Simulation summary

## bare Ru(0001) surface, HfCl4 adsorbed on a full inhibitor layer of benzotriazole (bound by benzotriazole → C6H5N3*; 1.9 per nm²), 1.57 nm² cell
r2SCAN+rVV10 results
nearest-neighbor distance from the molecule's Cl to surface Ru: 2.47 Å
nearest-neighbor distance from the molecule's Hf to surface Ru: 2.94 Å
shortest Hf–N distance between the molecule and an inhibitor (Hf in the molecule, N in the inhibitor): 2.05 Å
Δz of the precursor's Hf from the undisturbed layer's top heavy atom, positive above it: -0.8 Å
net charge of the adsorbed molecule by Bader charge analysis: -0.24 e